Calculations on AgI5In4 (R-3m) with PBEsol yield a second-order elastic constant C13 of 19.86 GPa, a second-order elastic constant C33 of 28.93 GPa, a second-order elastic constant C44 of 13.99 GPa, a Poisson's ratio (Hill) of 0.383, a polycrystalline P-wave velocity of 2.311 km/s and a polycrystalline shear wave velocity of 1.006 km/s.
Calculations on Ba2O6SnZr (P4/mmm) with SCAN yield a second-order elastic constant C13 of 90.65 GPa, a second-order elastic constant C33 of 322.4 GPa, a second-order elastic constant C44 of 98.84 GPa, a Poisson's ratio (Hill) of 0.239, a polycrystalline P-wave velocity of 6.786 km/s and a polycrystalline shear wave velocity of 3.973 km/s.
With r²SCAN, we obtain for AgAuSc (I4mm) a second-order elastic constant C13 of 81.49 GPa, a second-order elastic constant C33 of 202.6 GPa, a second-order elastic constant C44 of 54.60 GPa and a Poisson's ratio (Hill) of 0.320.
With r²SCAN, we obtain for CuFeP2Sr2 (P-6m2) (remark: not the ground state) a second-order elastic constant C13 of 34.64 GPa, a second-order elastic constant C33 of 96.33 GPa, a second-order elastic constant C44 of 37.75 GPa, a largest local spin magnetic moment μ_spin of 2.928 μB, a Poisson's ratio (Hill) of 0.235 and a polycrystalline P-wave velocity of 5.170 km/s.
With rev-vdW-DF2, we obtain for SSc2Se2 (R3m) a second-order elastic constant C13 of 13.37 GPa, a second-order elastic constant C33 of 46.01 GPa, a second-order elastic constant C44 of 10.73 GPa and a Poisson's ratio (Hill) of 0.255.
Calculations on CoInS2 (R-3m) with r²SCAN yield a second-order elastic constant C13 of 32.04 GPa, a second-order elastic constant C33 of 139.1 GPa, a second-order elastic constant C44 of 23.71 GPa, a Poisson's ratio (Hill) of 0.308, a polycrystalline P-wave velocity of 4.694 km/s and a polycrystalline shear wave velocity of 2.471 km/s.
With r²SCAN, we obtain for Bi2Ni9Zn (P4/mmm) a second-order elastic constant C13 of 134.2 GPa, a second-order elastic constant C33 of 215.0 GPa, a second-order elastic constant C44 of 81.71 GPa, a largest local spin magnetic moment μ_spin of 0.560 μB, a Poisson's ratio (Hill) of 0.321 and a polycrystalline P-wave velocity of 4.806 km/s.
Calculations on YCrNi6 (P4/mmm) with LDA yield a second-order elastic constant C13 of 147.8 GPa, a second-order elastic constant C33 of 277.1 GPa, a second-order elastic constant C44 of 87.91 GPa, a largest local spin magnetic moment μ_spin of 1.295 μB, an orbital moment of the most magnetic element of 0.001 μB and a Poisson's ratio (Hill) of 0.312.
With r²SCAN, we obtain for RaSrSTe (R3m) (on the lattice of BaSrSTe) a second-order elastic constant C13 of 35.10 GPa, a second-order elastic constant C33 of 68.41 GPa, a second-order elastic constant C44 of 35.61 GPa, a Poisson's ratio (Hill) of 0.276, a polycrystalline P-wave velocity of 3.716 km/s and a polycrystalline shear wave velocity of 2.069 km/s.
With r²SCAN, we obtain for CMn2Si2Ti2 (I4/mmm) (remark: doubtful) a second-order elastic constant C13 of 50.30 GPa, a second-order elastic constant C33 of 268.2 GPa, a second-order elastic constant C44 of 62.70 GPa, a Poisson's ratio (Hill) of 0.363, a polycrystalline P-wave velocity of 6.388 km/s and a polycrystalline shear wave velocity of 2.960 km/s.
With PBEsol, we obtain for CoPdS2 (P-6m2) a second-order elastic constant C13 of 87.10 GPa, a second-order elastic constant C33 of 457.8 GPa, a second-order elastic constant C44 of 28.85 GPa, a Poisson's ratio (Hill) of 0.346, a polycrystalline P-wave velocity of 5.427 km/s and a polycrystalline shear wave velocity of 2.633 km/s.
Calculations on AlNaTe2 (P-3m1) with PBEsol+D3(BJ) yield a second-order elastic constant C13 of 20.61 GPa, a second-order elastic constant C33 of 66.16 GPa, a second-order elastic constant C44 of 23.76 GPa, a Poisson's ratio (Hill) of 0.246, a polycrystalline P-wave velocity of 3.975 km/s and a polycrystalline shear wave velocity of 2.306 km/s.
Calculations on InSSc2 (R-3m) with r²SCAN yield a second-order elastic constant C13 of 61.25 GPa, a second-order elastic constant C33 of 135.9 GPa, a second-order elastic constant C44 of 58.00 GPa, a Poisson's ratio (Hill) of 0.259, a polycrystalline P-wave velocity of 5.510 km/s and a polycrystalline shear wave velocity of 3.141 km/s.
With PBEsol, we obtain for Al2Mg2O5 (P6_3/mmc) a second-order elastic constant C13 of 99.63 GPa, a second-order elastic constant C33 of 301.4 GPa, a second-order elastic constant C44 of 49.42 GPa, a median photon energy of the optical transitions of 10.79 eV, a Poisson's ratio (Hill) of 0.355 and a polycrystalline P-wave velocity of 8.622 km/s.
With r²SCAN, we obtain for AlAu2Ti2Tl (P-4m2) a second-order elastic constant C13 of 97.93 GPa, a second-order elastic constant C33 of 166.0 GPa, a second-order elastic constant C44 of 57.44 GPa, a Poisson's ratio (Hill) of 0.326, a polycrystalline P-wave velocity of 4.296 km/s and a polycrystalline shear wave velocity of 2.184 km/s.
Calculations on LaInSe3 (R3m) with r2SCAN+D3(BJ) yield a second-order elastic constant C13 of 17.35 GPa, a second-order elastic constant C33 of 42.18 GPa, a second-order elastic constant C44 of 11.70 GPa and a Poisson's ratio (Hill) of 0.295.